Q: What does HSE06 give for an yttrium atom occupying a molybdenum lattice site in 2H-molybdenum diselenide (remark: a charge may not be stable; not checked against measurements)?
A: The lowest stable net charge is -3 e.

Task: estimate the HSE06 result for a titanium interstitial in 4H-silicon carbide (overall spin moment 2 μB when the defect charge is +2, 3 μB when it is +1).
Answer: (2+/+) double donor level above the valence band 1.91 eV and (2+/+) double donor level below the conduction band 1.23 eV

Task: estimate the r2SCAN+rVV10 result for a shorted capacitor of tetragonal (P4mm) BaTiO3 (001) between RuO2-ended SrRuO3(001) electrodes (13 cation planes thick, ending in BaO, cubic perovskite SrRuO3 strained to fit the film, abrupt single-domain model, at the interface that the polarization points toward) (remark: not checked against measurements).
Answer: vertical distance between the outermost film cations and the electrode's surface plane 1.99 Å, first-layer buckling of the electrode 0.05 Å, Q_Bader/A of the electrode's nearer half -1.66 e/nm², average Bader charge per O atom in the film's outermost O layer -1.19 e and maximum height of the film's O atoms above its outermost cation plane -0.08 Å

Task: estimate the ωB97M-V//r2SCAN+rVV10 result for GaCl₃ on the pristine bixbyite In₂O₃ (111) surface (adsorbed without dissociation, 0.56/nm²) (remark: not checked against measurements; counts from the monomer, though the vapour can be largely dimers).
Answer: adsorption energy (negative if bound) -2.93 eV

Task: estimate the r2SCAN result for wurtzite GaN with Zn on 16.7% of the cation sites and Ti on 16.7% of the cation sites ((0001) film at -2% biaxial strain, one quasi-random Ga32Zn8Ti8N48 cell, single domain) (remark: the same calculation in r2SCAN+rVV10 missed its lab check).
Answer: effective thin-film piezoelectric coefficient d33,f (substrate-clamped, along the surface normal) 1.43 pm/V

Q: What does transition-state theory on ωB97M-V//r2SCAN+rVV10 give for the reaction OH* + Hacac → acac* + H2O (Hacac = acetylacetone (enol)) on amorphous HfO2 with 6.7 OH per nm² (1.19 nm² cell, gas at 10 Pa) (remark: r2SCAN+rVV10 missed its lab check on sticking probabilities; one patch of a glass that a learned potential made)?
A: The log10 of the site-normalized net reaction rate in s⁻¹ at 150 °C, with competing channels neglected is 4.4, the log10 of the site-normalized net reaction rate in s⁻¹ at 250 °C, with competing channels neglected is 4.4, the log10 of the site-normalized net reaction rate in s⁻¹ at 350 °C, with competing channels neglected is 4.3 and the log10 of the site-normalized net reaction rate in s⁻¹ at 450 °C, with competing channels neglected is 4.3.

Q: What does r2SCAN + one-dimensional multiphonon theory with HSE06 coupling give for a phosphorus atom occupying a nitrogen lattice site in beta-silicon nitride (P6₃/m, hexagonal) (N site with 3 Si ligands, mean bond length 1.73 Å, net spin moment 1 μB when the charge is +1 and 0 μB when it is 0, metastable geometry at charge 0) (remark: one charge is never the lowest (negative U); such values missed their lab check badly, and real capture can be far faster)?
A: The hole capture cross section by direct multiphonon emission at 300 K for the defect in charge state 0 is 1.9e-16 cm².

Task: estimate the r2SCAN result for a Zn atom (bonded to 4 O; to 5 O without the defect; 3.03 Å from the defect) at an O vacancy (charge +2; the missing O was bonded to 1 In and 3 Zn; nearest metals Zn at 2.2 Å, In at 2.4 Å, Zn at 2.8 Å, Ga at 3.0 Å and Zn at 3.0 Å) in amorphous multicomponent oxide with In, Ga and Zn cations in a mole ratio of 1:3:6 (remark: not checked against measurements; a learned potential made the glass; without the cell's charged background, about 0.2 eV higher per unit of positive charge; with the core hole its sign may differ).
Answer: Zn 1s binding energy shift in the initial-state approximation, relative to the Zn mean in the pristine film 0.20 eV and change in the atom's initial-state Zn 1s binding energy on introducing the defect 0.28 eV

Task: estimate the r2SCAN+rVV10 result for the reaction Al(CH3)3(g) → Al(CH3)2* + CH3* (dissociative adsorption; Al(CH3)2 goes to the Ga atom and CH3 to the As atom) at two top atoms that surface each other across a trough (bare Ga and bare As) on clean GaAs(110) (1.35 nm² cell) (remark: this method missed its lab check on barriers).
Answer: activation energy from the adsorbed state 2.28 eV, transition-state energy relative to the separated reactants 1.05 eV and activation energy for the back reaction 1.06 eV

Q: What does r2SCAN give for an O atom (bonded to 1 In and 2 Zn; 3.98 Å from the defect) at interstitial H (charge +1; as a hydroxyl; nearest metals In at 2.6 Å, In at 2.6 Å, In at 2.8 Å, Ga at 3.3 Å and In at 3.3 Å) in amorphous InGaZnO₄ (a-InGaZnO₄) (remark: such values missed their lab check; a learned potential made the glass)?
A: The C_Q (e²qQ/h) of ¹⁷O is 4.97 MHz and the η (EFG) is 0.27.

Task: estimate the LDA result for SrTiO₃ in its perovskite form (fully optimized at 0 GPa, space group I4/mcm, pseudocubic axes chosen so that a ≤ b ≤ c) (remark: the same calculation in PBEsol on the r2SCAN+rVV10 structure missed its lab check).
Answer: a-axis high-frequency permittivity ε_∞ 6.33, high-frequency dielectric constant along b 6.33 and high-frequency dielectric constant along c 6.37

Q: What does HSE06 ΔSCF on r2SCAN geometries give for a Ga atom (neighbours O at 1.82, 1.84 and 1.96 Å; H at 1.59 Å; nearest metal In at 3.20 Å; 1.59 Å from the defect) at an O vacancy holding two H (charge +2; as one H on metal and a hydroxyl; the missing O was bonded to 2 In and 2 Ga; nearest metals Ga at 1.8 Å, Ga at 2.2 Å, In at 2.4 Å, In at 2.5 Å and Zn at 3.5 Å) in amorphous multicomponent oxide with In, Ga and Zn cations in a mole ratio of 4:2:3 (remark: not checked against measurements; a learned potential made the glass; without the cell's charged background, about 0.2 eV higher per unit of positive charge)?
A: The gallium 2p core-level binding energy minus its mean value in the film without defects is 0.60 eV.

Q: What does rev-vdW-DF2 give for the band of the rock of CH3 bonded to Si (mixed with the wag of SiH2 bonded to C and Si; the higher in wavenumber of 2 such; 2 modes per cell) at the reacting site before the step SiH2CH3* → SiH* + CH4(g) (at two bonded surface atoms (Si-SiH2CH3 and Si-H)) on Si(110) covered with hydrogen except at the reacting site (cell area 1.3 nm²) (remark: not checked against measurements)?
A: The infrared intensity I_⊥ (per cell, field perpendicular to the surface plane) is 99 km/mol.

Q: What does HSE06 give for F on O's site in a stack of orthorhombic Hf0.5Zr0.5O2 between TiN(111) electrodes with 5.6 more O per nm² (7.1 Å from the electrode's outer plane at interface 1, in the orthorhombic Hf0.5Zr0.5O2, at a site bonded to 2 Hf + 1 Zr, 6.3×10¹³ per cm²) (remark: one site in one model; includes a false magnetism of the electrode; not checked against measurements)?
A: The E^f at E_F of the metal electrode, vs. F₂ and O₂ molecules is 0.98 eV.

Q: What does HSE06 give for Wᵢ diffusion in wurtzite gallium nitride (P6₃mc, hexagonal) (path: the lowest for long-range travel within one plane, charge +2) (remark: a rival form or path lies close; not checked against measurements)?
A: The pressure derivative of the migration barrier, dE_m/dP is 0.4 Å3.

Task: estimate the transition-state theory on optB88-vdW//r2SCAN+rVV10 result for the reaction O-H* + Ru(tmm)(CO)3 → O-Ru(CO)3(tmm·H)* (Ru(tmm)(CO)3 = tricarbonyl(trimethylenemethane)ruthenium) at a full inhibitor layer of butylphosphonic acid (bound by BuPO3H2 + OH* → PC4H10O3* + H2O; 0.7 per nm²) on methyl-functionalized amorphous SiO₂ (model of SiOCH) with 2.8 Si-CH₃/nm² and 1.4 OH/nm² (1.45 nm² supercell, gas pressure 10 Pa) (remark: not checked against measurements; one patch of a glass that a learned potential made; the slab may have a lower form; with estimated vibrations).
Answer: Arrhenius parameter E_a for the rate constant from the adsorbed state at 250 °C 1.40 eV, log10 of the first-order rate constant for reaction of the adsorbed species, in s⁻¹, at 250 °C -0.4, common logarithm of the rate coefficient for the reverse process (per second) at 250 °C 3.8 and log10(r_fwd / s⁻¹) per site at 250 °C, reverse reaction neglected -7.4

Q: What does HSE06 give for wurtzite-type GaN with lithium substituted on 4.17% and silicon on 8.33% of the cation sites (no applied stress, one SQS realization with cell contents Ga₄₂Si₄Li₂N₄₈, uniformly poled (one domain)) (remark: the same calculation in r2SCAN+rVV10 missed its lab check)?
A: The piezoelectric strain coefficient d33 is 2.6 pm/V, the piezoelectric strain coefficient d31 is -1.3 pm/V, the piezoelectric strain coefficient d15 is -2.8 pm/V and the piezoelectric strain coefficient d33,f of a laterally clamped film, along c is 2.01 pm/V.

Q: What does CCSD(T)//ωB97X-D3(BJ) give for the reaction InH(OH)(g) → InH(g) + OH(g) (remark: not checked against measurements)?
A: The BDE(0 K) is 2.40 eV.

Q: What does PBE0-D3(BJ)//ωB97X-D3(BJ) give for the gas-phase ion-pair formation e⁻ + GaMe2(NSi2H6) → GaMe(NSi2H6)⁺ + CH3⁻ + e⁻ (remark: not checked against measurements)?
A: The thermodynamic energy threshold E_thr at 0 K is 9.47 eV.

Q: What does rev-vdW-DF2//r2SCAN+rVV10 give for the reaction Hf(NMe2)4 → C8H23HfN4* + H* (by C-H scission; Hf(NMe2)4 = tetrakis(dimethylamido)hafnium) at a full inhibitor layer of acetylacetone (enol) (bound by Hacac → C5H7O2* + ½ H2; 2.7 per nm²), less one molecule per cell, on clean Cu(111) (1.48 nm² supercell) (remark: not checked against measurements; the inhibitors move aside, over an unknown barrier)?
A: The transition-state energy relative to the separated reactants is 0.11 eV and the activation barrier from the adsorbed state is 0.90 eV.

Task: estimate the harmonic transition-state theory on r2SCAN+rVV10//rev-vdW-DF2 result for the SiF(a) → F(a) + Si(a) dissociation step on the Mo(321) facet (remark: the same calculation in rev-vdW-DF2 missed its lab check on barriers).
Answer: log10 of the rate constant of the forward reaction in s⁻¹ at 200 °C 7.2, log10 of the rate constant of the forward reaction in s⁻¹ at 300 °C 8.2, log10 of the rate constant of the forward reaction in s⁻¹ at 400 °C 8.8 and log10 of the reverse rate constant in s⁻¹ at 300 °C, per site at unit coverages 1.1

Task: estimate the LDA result for Hf₀.₅Zr₀.₅O₂ in the monoclinic P21/c structure with 3.12% O-site vacancies, uncompensated (Hf₁₆Zr₁₆O₆₂ SQS supercell, one configuration, matched to the polar phase's (001) plane at +2% biaxial strain, own lowest-energy orientation) (remark: not checked against measurements).
Answer: shortest lattice parameter of the pseudocubic cell 5.080 Å, pseudocubic lattice parameter b_pc, with a_pc ≤ b_pc ≤ c_pc 5.098 Å and maximum pseudocubic lattice parameter 5.299 Å

Q: What does HSE06 on r2SCAN geometries give for an O atom (bonded to 3 In and 1 Ga at 1.99 to 2.36 Å) in amorphous multicomponent oxide with In, Ga and Zn cations in a mole ratio of 3:1:2 (defect-free, melt-quenched sample 6) (remark: such values missed their lab check; a learned potential made the glass)?
A: The C_Q (e²qQ/h) of ¹⁷O is -3.43 MHz.

Task: estimate the HSE06 result for vacant O site near the boundary between non-crystalline HfO₂ and non-crystalline In₃GaZn₂O₈ (0.5 Å deep in the a-In₃GaZn₂O₈ layer measured from interface 1, bonded to 1 Ga, 1 Hf and 1 Zn) (remark: one site in one model; a metastable level; this method missed its lab check).
Answer: (+1/0) charge transition level above the VBM of amorphous In₃GaZn₂O₈ 1.15 eV, energy from the +1/0 transition level up to the amorphous In₃GaZn₂O₈ CBM 1.11 eV, (+1/0) charge transition level above the VBM of amorphous HfO₂ 1.55 eV and energy from the +1/0 transition level up to the amorphous HfO₂ CBM 4.00 eV

Task: estimate the B2GP-PLYP-D3(BJ)//ωB97X-D3(BJ) result for gaseous SiCl(NH2) (name: amidochlorosilicon) (remark: not checked against measurements).
Answer: first vertical ionization energy 9.42 eV, adiabatic ionization potential 8.88 eV, EA_adiab 0.14 eV and anion vertical detachment energy 1.07 eV

Task: estimate the HSE06 result for interstitial H next to interstitial H in monoclinic ZrO2 (P21/c) (charge -1, spin 1/2, about C1 symmetry, nucleus: H with 1 O at 0.98 Å and 1 Zr at 2.40 Å, part of the defect, 2.4 Å from the atom with the most spin) (remark: this charge is never the stable one).
Answer: A_iso(¹H) 12.2 MHz, T(¹H) (A∥ = A_iso + 2T) 2.51 MHz, site spin magnetisation (Voronoi-cell integration) 0.015 electrons and s-projected spin magnetization within the atom's PAW sphere 0.003 electrons

Q: What does r2SCAN-D4//ωB97X-D3(BJ) give for the abstraction VOCl₃(g) + SiH₃(g) → VOCl₂(g) + SiH₃Cl(g) (remark: the same calculation in ωB97M-V missed its lab check on transition metals' reaction enthalpies)?
A: The Δ_rH(298 K) is -90.8 kJ mol⁻¹.

Task: estimate the r2SCAN with HSE06 band edges result for C on Ce's site in ceria (CeO2) (Fm-3m) (with the pure elements as reservoirs) (remark: not checked against measurements).
Answer: formation energy for E_F in the middle of the band gap 9.85 eV and equilibrium charge state for a mid-gap Fermi level 0.00 e

Q: What does HISS give for vacant O site near the boundary between non-crystalline Al₂O₃ and non-crystalline In₃GaZn₂O₈ (0.6 Å into the amorphous In3GaZn2O8 from interface 2, total charge 0, reaction: the O vacancy + H2 → 2 H on its cations) (remark: one path at one site in one model; an end point may not be fully relaxed; not checked against measurements)?
A: The E_IS relative to neutral site + H₂(g) is 0.58 eV and the apparent reaction barrier measured from the isolated neutral site and gaseous H₂ is 1.26 eV.

Q: What does optB88-vdW//rev-vdW-DF2 give for H abstraction from adsorbed SiHOC(CH₃)(CHC(CH₃)(O)), giving SiOC(CH₃)(CHC(CH₃)(O))* + H*, on Ni(111) (remark: the same calculation in rev-vdW-DF2 missed its lab check)?
A: The intrinsic activation energy of the surface step, from the adsorbed reactant is 0.48 eV.

Q: What does r2SCAN+rVV10 give for antipolar orthorhombic (Pbca) Hf0.5Zr0.5O2 with Yb on 18.8% of the cation sites and compensating vacancies on 4.69% of the O sites (stress-free, one quasi-random Hf13Zr13Yb6O61 cell) (remark: not checked against measurements; a more distorted form of the stress-free antipolar phase is lower)?
A: The shortest lattice parameter of the pseudocubic cell is 5.089 Å, the pseudocubic lattice parameter b_pc, with a_pc ≤ b_pc ≤ c_pc is 5.130 Å and the maximum pseudocubic lattice parameter is 5.211 Å.

Q: What does harmonic transition-state theory on r2SCAN+rVV10//rev-vdW-DF2 give for the elementary step CH₂CCH* + * → CH₂* + CHC* on Si-terminated NiSi₂(111) (remark: the same calculation in rev-vdW-DF2 missed its lab check on barriers)?
A: The log10 of the rate constant of the forward reaction in s⁻¹ at 200 °C is -9.5, the log10 of the rate constant of the forward reaction in s⁻¹ at 300 °C is -5.3, the log10 of the rate constant of the forward reaction in s⁻¹ at 400 °C is -2.4 and the log10 of the reverse rate constant in s⁻¹ at 300 °C, per site at unit coverages is 4.1.